| crystal | symmetry | system | theory | remark | defect formation enthalpy ΔHf [eV] |
|---|---|---|---|---|---|
| K4NaAt5 | R-3m | neutral At vacancy (site 2 of 3), 30-atom cell, from the pure elements | MS0 | doubtful: it includes the strain energy of another functional's geometry | 3.48 |
| trigonal Fe6BSi2 | P31m, #157 | neutral missing Fe atom (14-fold site), 27-atom simulation cell, with respect to the elemental phases | PET-OMat-S (machine-learned potential) | - | 1.80 |
| rhombohedral RbK2LaI6 | R3, #146 | neutral antisite La on the K sublattice (site 1 of 2), 30-atom simulation cell, with respect to the elemental phases | PBEsol | - | 1.86 |
| trigonal W2Mo4C5Si | P3m1, #156 | neutral antisite Si on the Mo sublattice (site 2 of 4), 48-atom simulation cell, with respect to the elemental phases | r2SCAN+SOC | doubtful: it includes the strain energy of another functional's geometry | 3.93 |
| rhombohedral Ca3Pt2Ni7 | R-3m, #166 | neutral antisite Ni on the Pt sublattice, 36-atom simulation cell, with respect to the elemental phases | HSE06 | doubtful: it includes the strain energy of another functional's geometry | 0.34 |
| tetragonal Ba2CuO2F2 | I4/mmm, #139 | neutral missing O atom, 35-atom simulation cell, with respect to the elemental phases | HSE06 | doubtful: it includes the strain energy of another functional's geometry | 1.77 |
| tetragonal CrNi14Cu | P4/mmm, #123 | neutral N at an interstitial site, 32-atom simulation cell, with respect to the elemental phases | PBEsol | - | 0.19 |
| Rb2Mo3As3 | P-6m2 | neutral Mo vacancy (site 2 of 2), 32-atom cell, from the pure elements | PBEsol | - | 2.16 |
| triclinic Bi2S3 (bismuth sulphide) | P-1, #2 | neutral missing S atom (5-fold site), S-rich limit, 30-atom supercell | r2SCAN+D4 | - | 2.30 |
| La2YPt2 | P4/mbm | neutral La interstitial, 30-atom cell, from the pure elements | HSE06 | doubtful: it includes the strain energy of another functional's geometry | 3.30 |
| triclinic Nb4W3 | P1, #1 | neutral missing Nb atom (site 2 of 4), W-rich limit, 35-atom supercell | SevenNet-l3i5 (machine-learned potential) | - | 2.56 |
| cubic ScPt7 | Fm-3m, #225 | neutral O at an interstitial site, Pt-rich limit, 32-atom supercell | SevenNet-l3i5 (machine-learned potential) | - | 0.52 |
| CsKS | P4/nmm | neutral Cs vacancy, 24-atom cell, from the pure elements | r2SCAN+D3(BJ)-ATM | - | 3.26 |
| tetragonal Sc2IrO6 | P42/mnm, #136 | neutral F at an interstitial site, 36-atom simulation cell, with respect to the elemental phases | r2SCAN+rVV10 | - | -0.99 |
| GaAl2P3 | P3m1 | neutral P vacancy (next to 1 Al and 3 Ga), 24-atom cell, from the pure elements | PBEsol | doubtful | 3.29 |
| monoclinic Bi2Se3 (dibismuth triselenide) | P21/m, #11 | neutral antisite Se on the Bi sublattice (site 2 of 2), Se-rich limit, 40-atom supercell | HSE06 | doubtful: it includes the strain energy of another functional's geometry | 1.31 |